{"compound": "monoclinic Ag2NiCr2S6", "space_group": "C2/m", "method": "r2SCAN meta-GGA", "theoretical least direct gap [eV]": 0.75}